r2SCAN-L run on hexagonal WNb₂CN₂ (P-6m2), S dopant on a N site (SN), sublattice concentration 1/8 (remark: doubtful: it includes the strain energy of another functional's geometry) finished: energy of substitution = 2.13 eV
PBEsol+SOC run on UIrGa5 (P4/mmm), neutral Ir vacancy, 28-atom cell finished: density of states N(E) averaged over approximately E_F ± 0.4 eV = 0.946 states/eV per atom, total magnetization of the cell = 0.132 Bohr magnetons, maximum site-projected spin moment = 0.039 Bohr magnetons
r2SCAN+rVV10 run on orthorhombic AlAgRuMo₅ (Pmm2), Sn dopant on an Al site (SnAl), sublattice concentration 1/4 finished: energy of substitution = 1.16 eV
TASK run on rhombohedral V₂Sr₃O₈ (R-3m), Al dopant on a vanadium site (Al_{V}), 12.5% Al-doped (remark: doubtful: the cell's symmetry or starting geometry may have kept it from a lower structure) finished: maximum site-projected spin moment = 0.440 Bohr magnetons
r2SCAN+SOC run on cubic Zr₃MgN (Pm-3m), Hf dopant on a Zr site (HfZr), sublattice concentration 1/24 finished: density of states N(E) averaged over approximately E_F ± 0.4 eV = 0.514 states/eV per atom
r²SCAN run on rhombohedral B₆P (R-3m) finished: electron band mass = 0.36 m_0
HSE06 run on tetragonal AgY₄La (P4/mmm), Pd dopant on an Ag site (PdAg), sublattice concentration 1/4 finished: density of states N(E) averaged over approximately E_F ± 0.4 eV = 1.195 states/eV per atom
r²SCAN run on monoclinic Zn₂Ca₃Si₄ (010) (C2/m), t_film = 4.1 Å finished: electron work function = 3.70 eV
r²SCAN run on TaSe₂, S dopant on a Se site (SSe) in a sheet, sublattice concentration 1/24 (remark: doubtful: the cells may differ in a second way, such as a distortion that only some of them made, so their differences needn't come from the stated change) finished: cell parameter a = 3.468 angstrom, z_max − z_min of the atomic positions = 3.496 angstrom, ΔA_atom/A_atom = 0.024 %
SG4 run on tetragonal Rh₆HfSc (P4/mmm) finished: density of states N(E) averaged over approximately E_F ± 0.4 eV = 0.984 states/eV per atom
PBEsol run on trigonal Ni₈Co₃Fe (10-10) (P-31m), t_film = 11.0 Å finished: magnetic moment per atom = 1.08 μB/atom
optB88-vdW run on RbAu3Si (R3), Pb substituting for Si, 1 in 7 finished: computed gap between the highest occupied and lowest unoccupied levels = 0.025 eV
r2SCAN+SOC run on Ta2S (P4/nmm) finished: density of states N(E) averaged over approximately E_F ± 0.2 eV = 0.462 states/eV per atom
HSE06 run on monoclinic YNaP₂O₇ (P2₁), Ge dopant on a P site (GeP) (site 1 of 2), sublattice concentration 1/8 finished: computed largest energy gap near the Fermi level = 4.866 eV, computed gap between the highest occupied and lowest unoccupied levels = 1.860 eV, total magnetization of the cell = 1 Bohr magnetons, maximum site-projected spin moment = 0.688 Bohr magnetons
LDA run on Cr4GeSe8 (F-43m), neutral Se-on-Cr antisite, 26-atom cell finished: density of states N(E) averaged over approximately E_F ± 0.4 eV = 0.271 states/eV per atom, spin polarization near the Fermi level = 50.92 %, total magnetization of the cell = 19.95 Bohr magnetons, maximum site-projected spin moment = 3.223 Bohr magnetons
SCAN+rVV10 run on CaVO2 (C2/m), Nb substituting for V, 1 in 8 (remark: doubtful: the run may have ended in a false, metastable or unconverged electronic or spin state) finished: total magnetization of the cell = 2 Bohr magnetons